Relaxed structures from a DFT study of Al(hfac) adsorbed on Al/Cu-terminated η2-CuAl(001) (axes b < c < a)

They can include metastable forms and reference structures, such as a clean host or a free molecule. Learned potentials proposed many of the starting structures, and made any amorphous part.

A slab (Al73C5Cu66F6HO2), relaxed in rev-vdW-DF2 with the first 96 atoms held:
153
Lattice="12.7364 0 0 -3.9308 11.6078 0 0 0 30" pbc="T T F"
Al 2.988 1.012 6
Al 9.356 1.012 6
Cu 0.957 2.48 6.026
Cu 7.325 2.48 6.026
Al 1.677 4.881 6
Al 8.045 4.881 6
Cu -0.354 6.35 6.026
Cu 6.015 6.35 6.026
Al 0.367 8.75 6
Al 6.735 8.75 6
Cu -1.664 10.219 6.026
Cu 4.704 10.219 6.026
Al 0.236 0.08 6.053
Al 6.604 0.08 6.053
Al -1.074 3.949 6.053
Al 5.294 3.949 6.053
Al -2.385 7.819 6.053
Al 3.984 7.819 6.053
Cu 3.058 3.192 7.314
Cu 9.426 3.192 7.314
Cu 1.748 7.061 7.314
Cu 8.116 7.061 7.314
Cu 0.438 10.931 7.314
Cu 6.806 10.931 7.314
Cu 5.284 1.789 7.399
Cu 11.652 1.789 7.399
Cu 3.973 5.659 7.399
Cu 10.341 5.659 7.399
Cu 2.663 9.528 7.399
Cu 9.031 9.528 7.399
Al 0.909 2.464 8.638
Al 7.277 2.464 8.638
Al -0.401 6.334 8.638
Al 5.967 6.334 8.638
Al -1.711 10.203 8.638
Al 4.657 10.203 8.638
Al 3.487 1.181 8.86
Al 9.855 1.181 8.86
Al 2.177 5.05 8.86
Al 8.545 5.05 8.86
Al 0.866 8.919 8.86
Al 7.235 8.919 8.86
Al 4.754 3.767 9.083
Al 11.123 3.767 9.083
Al 3.444 7.636 9.083
Al 9.812 7.636 9.083
Al 2.134 11.505 9.083
Al 8.502 11.505 9.083
Cu 1.69 0.572 10.321
Cu 8.059 0.572 10.321
Cu 0.38 4.442 10.321
Cu 6.748 4.442 10.321
Cu -0.93 8.311 10.321
Cu 5.438 8.311 10.321
Cu 2.605 3.039 10.406
Cu 8.974 3.039 10.406
Cu 1.295 6.908 10.406
Cu 7.663 6.908 10.406
Cu -0.015 10.777 10.406
Cu 6.353 10.777 10.406
Al 3.986 1.35 11.72
Al 10.354 1.35 11.72
Al 0.37 2.282 11.668
Al 6.738 2.282 11.668
Cu 4.707 3.75 11.694
Cu 11.075 3.75 11.694
Al 2.676 5.219 11.72
Al 9.044 5.219 11.72
Al -0.941 6.151 11.668
Al 5.427 6.151 11.668
Cu 3.397 7.62 11.694
Cu 9.765 7.62 11.694
Al 1.366 9.088 11.72
Al 7.734 9.088 11.72
Al -2.251 10.02 11.668
Al 4.117 10.02 11.668
Cu 2.086 11.489 11.694
Cu 8.455 11.489 11.694
Cu 1.75 0.593 12.982
Cu 8.119 0.593 12.982
Cu 0.44 4.462 12.982
Cu 6.808 4.462 12.982
Cu -0.87 8.331 12.982
Cu 5.498 8.331 12.982
Cu 2.666 3.059 13.067
Cu 9.034 3.059 13.067
Cu 1.355 6.928 13.067
Cu 7.723 6.928 13.067
Cu 0.045 10.798 13.067
Cu 6.413 10.798 13.067
Al 4.659 3.734 14.305
Al 11.028 3.734 14.305
Al 3.349 7.604 14.305
Al 9.717 7.604 14.305
Al 2.039 11.473 14.305
Al 8.407 11.473 14.305
Al 5.909 6.313 14.549
Al 0.87 2.429 14.555
Al 7.221 2.434 14.551
Al -0.398 6.358 14.613
Al -1.766 10.168 14.556
Al 4.586 10.188 14.55
Al 3.447 1.143 14.749
Al 2.157 5.036 14.706
Al 8.487 5.029 14.71
Al 0.792 8.93 14.795
Al 7.169 8.903 14.771
Al 9.776 1.141 14.858
Cu -0.046 4.282 16.041
Cu 10.47 5.733 15.98
Cu 5.449 1.815 16.09
Cu 11.792 1.883 16.055
Cu 4.123 5.712 16.071
Cu 2.811 9.558 16.104
Cu 9.183 9.577 16.07
Cu 1.212 0.42 16.173
Cu 7.619 0.422 16.224
Cu 6.243 4.263 16.167
Cu -1.405 8.098 16.24
Cu 4.958 8.163 16.17
Al 3.938 3.476 17.122
Al 9.036 7.377 17.133
Cu 3.325 1.091 17.239
Cu 1.997 4.963 17.187
Cu 8.331 5.033 17.169
Al 2.603 7.315 17.154
Al 1.354 11.195 17.16
Al 7.79 11.266 17.201
Al 7.776 2.644 17.289
Al 10.41 3.702 17.263
Al 6.359 6.488 17.314
Cu 0.666 8.76 17.331
Cu 7.073 8.884 17.287
Al -1.308 10.316 17.333
Al 5.119 10.382 17.308
Al 1.267 2.573 17.446
Cu 9.806 1.216 17.506
Al -0.189 6.242 17.642
O 11.075 3.947 19.005
O 0.543 2.454 19.216
Al 11.389 2.078 19.256
C -0.874 5.103 19.408
F 9.844 6.375 19.747
C 0.955 3.498 20.05
C 0.334 4.689 20.143
F 3.17 2.631 20.272
C -1.74 5.943 20.338
F -1.063 7.05 20.745
H 0.758 5.414 20.84
C 2.088 3.1 20.958
F 10.607 5.277 21.458
F 2.513 4.13 21.721
F 1.705 2.095 21.79

A slab (Al73C5Cu66F6HO2), relaxed in rev-vdW-DF2 with the first 96 atoms held:
153
Lattice="12.7364 0 0 -3.9308 11.6078 0 0 0 30" pbc="T T F"
Al 2.988 1.012 6
Al 9.356 1.012 6
Cu 0.957 2.48 6.026
Cu 7.325 2.48 6.026
Al 1.677 4.881 6
Al 8.045 4.881 6
Cu -0.354 6.35 6.026
Cu 6.015 6.35 6.026
Al 0.367 8.75 6
Al 6.735 8.75 6
Cu -1.664 10.219 6.026
Cu 4.704 10.219 6.026
Al 0.236 0.08 6.053
Al 6.604 0.08 6.053
Al -1.074 3.949 6.053
Al 5.294 3.949 6.053
Al -2.385 7.819 6.053
Al 3.984 7.819 6.053
Cu 3.058 3.192 7.314
Cu 9.426 3.192 7.314
Cu 1.748 7.061 7.314
Cu 8.116 7.061 7.314
Cu 0.438 10.931 7.314
Cu 6.806 10.931 7.314
Cu 5.284 1.789 7.399
Cu 11.652 1.789 7.399
Cu 3.973 5.659 7.399
Cu 10.341 5.659 7.399
Cu 2.663 9.528 7.399
Cu 9.031 9.528 7.399
Al 0.909 2.464 8.638
Al 7.277 2.464 8.638
Al -0.401 6.334 8.638
Al 5.967 6.334 8.638
Al -1.711 10.203 8.638
Al 4.657 10.203 8.638
Al 3.487 1.181 8.86
Al 9.855 1.181 8.86
Al 2.177 5.05 8.86
Al 8.545 5.05 8.86
Al 0.866 8.919 8.86
Al 7.235 8.919 8.86
Al 4.754 3.767 9.083
Al 11.123 3.767 9.083
Al 3.444 7.636 9.083
Al 9.812 7.636 9.083
Al 2.134 11.505 9.083
Al 8.502 11.505 9.083
Cu 1.69 0.572 10.321
Cu 8.059 0.572 10.321
Cu 0.38 4.442 10.321
Cu 6.748 4.442 10.321
Cu -0.93 8.311 10.321
Cu 5.438 8.311 10.321
Cu 2.605 3.039 10.406
Cu 8.974 3.039 10.406
Cu 1.295 6.908 10.406
Cu 7.663 6.908 10.406
Cu -0.015 10.777 10.406
Cu 6.353 10.777 10.406
Al 3.986 1.35 11.72
Al 10.354 1.35 11.72
Al 0.37 2.282 11.668
Al 6.738 2.282 11.668
Cu 4.707 3.75 11.694
Cu 11.075 3.75 11.694
Al 2.676 5.219 11.72
Al 9.044 5.219 11.72
Al -0.941 6.151 11.668
Al 5.427 6.151 11.668
Cu 3.397 7.62 11.694
Cu 9.765 7.62 11.694
Al 1.366 9.088 11.72
Al 7.734 9.088 11.72
Al -2.251 10.02 11.668
Al 4.117 10.02 11.668
Cu 2.086 11.489 11.694
Cu 8.455 11.489 11.694
Cu 1.75 0.593 12.982
Cu 8.119 0.593 12.982
Cu 0.44 4.462 12.982
Cu 6.808 4.462 12.982
Cu -0.87 8.331 12.982
Cu 5.498 8.331 12.982
Cu 2.666 3.059 13.067
Cu 9.034 3.059 13.067
Cu 1.355 6.928 13.067
Cu 7.723 6.928 13.067
Cu 0.045 10.798 13.067
Cu 6.413 10.798 13.067
Al 4.659 3.734 14.305
Al 11.028 3.734 14.305
Al 3.349 7.604 14.305
Al 9.717 7.604 14.305
Al 2.039 11.473 14.305
Al 8.407 11.473 14.305
Al 5.908 6.313 14.549
Al 0.87 2.429 14.555
Al 7.22 2.434 14.551
Al -0.399 6.358 14.613
Al -1.766 10.169 14.556
Al 4.586 10.188 14.55
Al 3.447 1.143 14.75
Al 2.157 5.036 14.707
Al 8.487 5.029 14.709
Al 0.792 8.93 14.795
Al 7.169 8.903 14.771
Al 9.775 1.142 14.859
Cu -0.047 4.282 16.042
Cu 10.47 5.733 15.979
Cu 5.448 1.815 16.09
Cu 11.792 1.883 16.054
Cu 4.122 5.712 16.071
Cu 2.811 9.559 16.104
Cu 9.183 9.577 16.07
Cu 1.212 0.421 16.174
Cu 7.619 0.423 16.224
Cu 6.242 4.264 16.167
Cu -1.405 8.098 16.239
Cu 4.958 8.164 16.17
Al 3.937 3.476 17.122
Al 9.035 7.376 17.133
Cu 3.324 1.091 17.241
Cu 1.996 4.963 17.188
Cu 8.33 5.033 17.169
Al 2.602 7.315 17.153
Al 1.354 11.195 17.16
Al 7.789 11.266 17.2
Al 7.775 2.644 17.289
Al 10.409 3.701 17.261
Al 6.358 6.488 17.314
Cu 0.666 8.761 17.33
Cu 7.073 8.884 17.287
Al -1.309 10.316 17.332
Al 5.118 10.382 17.309
Al 1.265 2.573 17.448
Cu 9.806 1.216 17.507
Al -0.191 6.243 17.64
O 11.071 3.949 19.003
O 0.536 2.455 19.216
Al 11.382 2.08 19.26
C -0.877 5.105 19.405
F 9.841 6.378 19.744
C 0.95 3.499 20.049
C 0.331 4.691 20.14
F 3.155 2.609 20.277
C -1.744 5.944 20.336
F -1.067 7.05 20.746
H 0.756 5.416 20.836
C 2.08 3.099 20.959
F 10.601 5.276 21.454
F 2.518 4.134 21.709
F 1.687 2.109 21.804

A slab (Al73C5Cu66F6HO2), relaxed in rev-vdW-DF2 with the first 96 atoms held:
153
Lattice="12.7364 0 0 -3.9308 11.6078 0 0 0 30" pbc="T T F"
Al 2.988 1.012 6
Al 9.356 1.012 6
Cu 0.957 2.48 6.026
Cu 7.325 2.48 6.026
Al 1.677 4.881 6
Al 8.045 4.881 6
Cu -0.354 6.35 6.026
Cu 6.015 6.35 6.026
Al 0.367 8.75 6
Al 6.735 8.75 6
Cu -1.664 10.219 6.026
Cu 4.704 10.219 6.026
Al 0.236 0.08 6.053
Al 6.604 0.08 6.053
Al -1.074 3.949 6.053
Al 5.294 3.949 6.053
Al -2.385 7.819 6.053
Al 3.984 7.819 6.053
Cu 3.058 3.192 7.314
Cu 9.426 3.192 7.314
Cu 1.748 7.061 7.314
Cu 8.116 7.061 7.314
Cu 0.438 10.931 7.314
Cu 6.806 10.931 7.314
Cu 5.284 1.789 7.399
Cu 11.652 1.789 7.399
Cu 3.973 5.659 7.399
Cu 10.341 5.659 7.399
Cu 2.663 9.528 7.399
Cu 9.031 9.528 7.399
Al 0.909 2.464 8.638
Al 7.277 2.464 8.638
Al -0.401 6.334 8.638
Al 5.967 6.334 8.638
Al -1.711 10.203 8.638
Al 4.657 10.203 8.638
Al 3.487 1.181 8.86
Al 9.855 1.181 8.86
Al 2.177 5.05 8.86
Al 8.545 5.05 8.86
Al 0.866 8.919 8.86
Al 7.235 8.919 8.86
Al 4.754 3.767 9.083
Al 11.123 3.767 9.083
Al 3.444 7.636 9.083
Al 9.812 7.636 9.083
Al 2.134 11.505 9.083
Al 8.502 11.505 9.083
Cu 1.69 0.572 10.321
Cu 8.059 0.572 10.321
Cu 0.38 4.442 10.321
Cu 6.748 4.442 10.321
Cu -0.93 8.311 10.321
Cu 5.438 8.311 10.321
Cu 2.605 3.039 10.406
Cu 8.974 3.039 10.406
Cu 1.295 6.908 10.406
Cu 7.663 6.908 10.406
Cu -0.015 10.777 10.406
Cu 6.353 10.777 10.406
Al 3.986 1.35 11.72
Al 10.354 1.35 11.72
Al 0.37 2.282 11.668
Al 6.738 2.282 11.668
Cu 4.707 3.75 11.694
Cu 11.075 3.75 11.694
Al 2.676 5.219 11.72
Al 9.044 5.219 11.72
Al -0.941 6.151 11.668
Al 5.427 6.151 11.668
Cu 3.397 7.62 11.694
Cu 9.765 7.62 11.694
Al 1.366 9.088 11.72
Al 7.734 9.088 11.72
Al -2.251 10.02 11.668
Al 4.117 10.02 11.668
Cu 2.086 11.489 11.694
Cu 8.455 11.489 11.694
Cu 1.75 0.593 12.982
Cu 8.119 0.593 12.982
Cu 0.44 4.462 12.982
Cu 6.808 4.462 12.982
Cu -0.87 8.331 12.982
Cu 5.498 8.331 12.982
Cu 2.666 3.059 13.067
Cu 9.034 3.059 13.067
Cu 1.355 6.928 13.067
Cu 7.723 6.928 13.067
Cu 0.045 10.798 13.067
Cu 6.413 10.798 13.067
Al 4.659 3.734 14.305
Al 11.028 3.734 14.305
Al 3.349 7.604 14.305
Al 9.717 7.604 14.305
Al 2.039 11.473 14.305
Al 8.407 11.473 14.305
Al 0.858 2.437 14.544
Al 7.204 2.442 14.532
Al -0.487 6.299 14.509
Al -1.775 10.18 14.547
Al 5.965 6.343 14.633
Al 4.607 10.187 14.553
Al 9.797 1.181 14.736
Al 2.124 5.038 14.722
Al 7.187 8.926 14.742
Al 3.426 1.155 14.78
Al 8.504 4.992 14.766
Al 0.765 8.874 14.887
Cu 4.127 5.699 16.047
Cu 2.804 9.563 16.03
Cu 11.807 1.827 16.056
Cu 5.436 1.85 16.077
Cu -0.106 4.25 16.14
Cu 10.489 5.722 16.082
Cu 9.185 9.572 16.079
Cu 1.222 0.396 16.178
Cu 7.594 0.406 16.161
Cu 6.278 4.297 16.179
Cu -1.395 8.156 16.213
Cu 4.943 8.171 16.18
Cu 9.705 1.151 17.225
Al 4 3.511 17.172
Al 10.366 3.515 17.155
Cu 2.001 4.935 17.184
Al 0.041 6.453 17.222
Al 2.641 7.315 17.184
Al 8.996 7.368 17.16
Cu 7.044 8.863 17.243
Al 1.41 11.245 17.154
Al 7.71 11.231 17.157
Cu 3.342 1.111 17.297
Al 1.327 2.579 17.318
Al 7.699 2.608 17.296
Cu 8.383 4.994 17.292
Al -1.276 10.336 17.334
Al 5.036 10.411 17.433
Cu 0.747 8.861 17.55
Al 6.338 6.379 17.602
Al 4.822 7.99 18.9
O 3.012 7.635 19.013
O 4.584 9.83 19.221
C 1.873 8.49 19.369
F 0.586 6.514 19.917
C 3.491 10.344 19.918
C 2.274 9.761 19.964
F 8.479 0.87 20.114
C 1.041 7.719 20.384
H 1.517 10.262 20.57
F -0.048 8.432 20.763
C 3.852 11.515 20.785
F 6.69 0.499 21.317
F 1.739 7.422 21.517
F 4.654 11.125 21.814

A slab (Al73C5Cu66F6HO2), relaxed in rev-vdW-DF2 with the first 96 atoms held:
153
Lattice="12.7364 0 0 -3.9308 11.6078 0 0 0 30" pbc="T T F"
Al 2.988 1.012 6
Al 9.356 1.012 6
Cu 0.957 2.48 6.026
Cu 7.325 2.48 6.026
Al 1.677 4.881 6
Al 8.045 4.881 6
Cu -0.354 6.35 6.026
Cu 6.015 6.35 6.026
Al 0.367 8.75 6
Al 6.735 8.75 6
Cu -1.664 10.219 6.026
Cu 4.704 10.219 6.026
Al 0.236 0.08 6.053
Al 6.604 0.08 6.053
Al -1.074 3.949 6.053
Al 5.294 3.949 6.053
Al -2.385 7.819 6.053
Al 3.984 7.819 6.053
Cu 3.058 3.192 7.314
Cu 9.426 3.192 7.314
Cu 1.748 7.061 7.314
Cu 8.116 7.061 7.314
Cu 0.438 10.931 7.314
Cu 6.806 10.931 7.314
Cu 5.284 1.789 7.399
Cu 11.652 1.789 7.399
Cu 3.973 5.659 7.399
Cu 10.341 5.659 7.399
Cu 2.663 9.528 7.399
Cu 9.031 9.528 7.399
Al 0.909 2.464 8.638
Al 7.277 2.464 8.638
Al -0.401 6.334 8.638
Al 5.967 6.334 8.638
Al -1.711 10.203 8.638
Al 4.657 10.203 8.638
Al 3.487 1.181 8.86
Al 9.855 1.181 8.86
Al 2.177 5.05 8.86
Al 8.545 5.05 8.86
Al 0.866 8.919 8.86
Al 7.235 8.919 8.86
Al 4.754 3.767 9.083
Al 11.123 3.767 9.083
Al 3.444 7.636 9.083
Al 9.812 7.636 9.083
Al 2.134 11.505 9.083
Al 8.502 11.505 9.083
Cu 1.69 0.572 10.321
Cu 8.059 0.572 10.321
Cu 0.38 4.442 10.321
Cu 6.748 4.442 10.321
Cu -0.93 8.311 10.321
Cu 5.438 8.311 10.321
Cu 2.605 3.039 10.406
Cu 8.974 3.039 10.406
Cu 1.295 6.908 10.406
Cu 7.663 6.908 10.406
Cu -0.015 10.777 10.406
Cu 6.353 10.777 10.406
Al 3.986 1.35 11.72
Al 10.354 1.35 11.72
Al 0.37 2.282 11.668
Al 6.738 2.282 11.668
Cu 4.707 3.75 11.694
Cu 11.075 3.75 11.694
Al 2.676 5.219 11.72
Al 9.044 5.219 11.72
Al -0.941 6.151 11.668
Al 5.427 6.151 11.668
Cu 3.397 7.62 11.694
Cu 9.765 7.62 11.694
Al 1.366 9.088 11.72
Al 7.734 9.088 11.72
Al -2.251 10.02 11.668
Al 4.117 10.02 11.668
Cu 2.086 11.489 11.694
Cu 8.455 11.489 11.694
Cu 1.75 0.593 12.982
Cu 8.119 0.593 12.982
Cu 0.44 4.462 12.982
Cu 6.808 4.462 12.982
Cu -0.87 8.331 12.982
Cu 5.498 8.331 12.982
Cu 2.666 3.059 13.067
Cu 9.034 3.059 13.067
Cu 1.355 6.928 13.067
Cu 7.723 6.928 13.067
Cu 0.045 10.798 13.067
Cu 6.413 10.798 13.067
Al 4.659 3.734 14.305
Al 11.028 3.734 14.305
Al 3.349 7.604 14.305
Al 9.717 7.604 14.305
Al 2.039 11.473 14.305
Al 8.407 11.473 14.305
Al 0.875 2.439 14.545
Al 7.19 2.455 14.519
Al -0.466 6.314 14.528
Al 4.594 10.176 14.518
Al 5.928 6.318 14.575
Al -1.768 10.182 14.555
Al 9.834 1.192 14.705
Al 2.134 5.045 14.741
Al 0.812 8.907 14.72
Al 3.446 1.157 14.807
Al 8.496 5.009 14.769
Al 7.169 8.893 14.815
Cu 7.641 0.453 16.03
Cu 2.807 9.563 16
Cu 11.847 1.852 16.057
Cu 4.138 5.728 16.093
Cu 10.495 5.73 16.068
Cu 4.963 8.189 16.142
Cu 9.17 9.593 16.093
Cu 1.271 0.394 16.2
Cu 5.491 1.769 16.153
Cu -0.069 4.277 16.151
Cu 6.289 4.283 16.155
Cu -1.412 8.158 16.176
Cu 9.747 1.213 17.176
Al 4.049 3.49 17.166
Al 10.398 3.553 17.165
Cu 2.046 4.954 17.222
Al 0.086 6.485 17.243
Al 9.005 7.393 17.152
Cu 0.747 8.856 17.194
Al 7.741 11.274 17.195
Al 1.402 2.577 17.303
Al 7.729 2.618 17.264
Cu 8.389 5.018 17.283
Al 2.738 7.372 17.332
Al -1.156 10.353 17.294
Al 5.029 10.527 17.32
Cu 3.455 1.068 17.354
Al 6.356 6.428 17.448
Cu 7.009 8.918 17.399
Al 1.761 11.188 17.613
Al 5.055 8.386 18.925
O 4.295 10.135 19.002
O 3.349 7.629 19.152
C 2.968 10.612 19.399
F 7.844 1.175 19.846
C 2.429 8.231 20.01
C 2.224 9.556 20.107
F 1.182 6.205 20.26
C 7.113 0.155 20.376
F 5.915 0.675 20.757
H 1.457 9.885 20.81
C 1.768 7.239 20.93
F 3.835 11.391 21.511
F 0.815 7.813 21.695
F 2.687 6.675 21.76
